DFT results

Within r2SCAN, BaCuIn2Sn (space group I4mm, #107) is found to have an In 5p orbital occupancy per atom of 2.2, a mean energy of the filled indium 5p states measured from the Fermi level of -2.93 eV, a Sn 5s orbital occupancy per atom of 1.5, a mean energy of the filled tin 5s states measured from the Fermi level of -7.21 eV, a Sn 5p orbital occupancy per atom of 3.2 and a mean energy of the filled tin 5p states measured from the Fermi level of -2.37 eV.
Within r2SCAN+rVV10, Y10SiSb5 (space group Pmc21, #26) is found to have an Y 4d orbital occupancy per atom of 2.1, a mean energy of the filled yttrium 4d states measured from the Fermi level of -1.89 eV, a Si 3p orbital occupancy per atom of 3.2, a mean energy of the filled silicon 3p states measured from the Fermi level of -2.17 eV, a Sb 5s orbital occupancy per atom of 1.5 and a mean energy of the filled antimony 5s states measured from the Fermi level of -9.86 eV.
NaHoGeO4 (space group Pnma, #62) was studied in r2SCAN, where its Ho 5d orbital occupancy per atom equals 1.2, its mean energy of the filled holmium 5d states measured from the valence band edge equals -2.28 eV, its Ge 4s orbital occupancy per atom equals 0.5, its mean energy of the filled germanium 4s states measured from the valence band edge equals -6.11 eV, its Ge 4p orbital occupancy per atom equals 1.0 and its mean energy of the filled germanium 4p states measured from the valence band edge equals -3.32 eV.
ScAu4 (space group I4/m, #87) was studied in r2SCAN, where its Sc 3d orbital occupancy per atom equals 1.9, its mean energy of the filled scandium 3d states measured from the Fermi level equals -2.82 eV, its Au 5d orbital occupancy per atom equals 9.7 and its mean energy of the filled gold 5d states measured from the Fermi level equals -4.72 eV.
Within r2SCAN, BaRh3BAs (space group Cmcm, #63) is found to have an As 4s orbital occupancy per atom of 1.6, a mean energy of the filled arsenic 4s states measured from the Fermi level of -12.03 eV, an As 4p orbital occupancy per atom of 3.6 and a mean energy of the filled arsenic 4p states measured from the Fermi level of -4.38 eV.
Within r2SCAN+rVV10, C19H15N3O2 (space group P-1, #2) is found to have a C 2p orbital occupancy per atom of 2.7, a mean energy of the filled carbon 2p states measured from the valence band edge of -5.46 eV, a H 1s orbital occupancy per atom of 0.7, a mean energy of the filled hydrogen 1s states measured from the valence band edge of -6.10 eV, an O 2p orbital occupancy per atom of 4.0 and a mean energy of the filled oxygen 2p states measured from the valence band edge of -5.40 eV.
Within r2SCAN, CdTaO3F (space group P21/m) is found to have a F 2p orbital occupancy per atom of 5.7 and a mean energy of the filled fluorine 2p states measured from the valence band edge of -3.20 eV.
FeIr2 (space group Cm) was studied in r2SCAN, where its Fe 3d orbital occupancy per atom equals 6.5, its mean energy of the filled iron 3d states measured from the Fermi level equals -3.24 eV, its Ir 5d orbital occupancy per atom equals 7.9 and its mean energy of the filled iridium 5d states measured from the Fermi level equals -3.76 eV.
NbCoRuGa (space group F-43m, #216) was studied in r2SCAN, where its Ga 4s orbital occupancy per atom equals 1.1, its mean energy of the filled gallium 4s states measured from the Fermi level equals -7.77 eV, its Ga 4p orbital occupancy per atom equals 2.4 and its mean energy of the filled gallium 4p states measured from the Fermi level equals -3.80 eV.
Within r2SCAN, MgHfTeO6 (space group P-31c, #163) is found to have a Hf 5d orbital occupancy per atom of 1.6, a mean energy of the filled hafnium 5d states measured from the valence band edge of -3.15 eV, a Te 5s orbital occupancy per atom of 0.7, a mean energy of the filled tellurium 5s states measured from the valence band edge of -9.01 eV, a Te 5p orbital occupancy per atom of 1.2 and a mean energy of the filled tellurium 5p states measured from the valence band edge of -5.21 eV.
Zr2NiP (space group P21/m, #11) was studied in r2SCAN, where its Zr 4d orbital occupancy per atom equals 3.1, its mean energy of the filled zirconium 4d states measured from the Fermi level equals -2.14 eV, its Ni 3d orbital occupancy per atom equals 8.8, its mean energy of the filled nickel 3d states measured from the Fermi level equals -2.38 eV, its P 3p orbital occupancy per atom equals 3.8 and its mean energy of the filled phosphorus 3p states measured from the Fermi level equals -4.29 eV.
MgPtCuZn (space group F-43m, #216) was studied in r2SCAN, where its Pt 5d orbital occupancy per atom equals 9.4, its mean energy of the filled platinum 5d states measured from the Fermi level equals -3.49 eV, its Cu 3d orbital occupancy per atom equals 9.8, its mean energy of the filled copper 3d states measured from the Fermi level equals -3.10 eV, its Zn 3d orbital occupancy per atom equals 10 and its mean energy of the filled zinc 3d states measured from the Fermi level equals -7.45 eV.